Simulation summary

formula  system  method  remark  enthalpy of mixing from the two-dimensional end members TaWS4 and TaWTe4 of the same structure type [meV per atom]
TaWTeS3  sheet  LDA  doubtful: it includes the strain energy of another functional's geometry  -0.468